Computed values

Al2BPAs2 in P3m1, #156
functional: DFT (PBEsol)
bulk modulus K: 85 GPa

K2RhO2F in P-3m1
functional: SOGGA11
bulk modulus K: 59 GPa

BaAsH in P2_1/m, #11
functional: PBEsol0+SOC
bulk modulus K: 34 GPa

MnFe3Ni2Ge2 in Fmmm, #69
functional: MACE-MPA-0 (machine-learned potential)
bulk modulus K: 156 GPa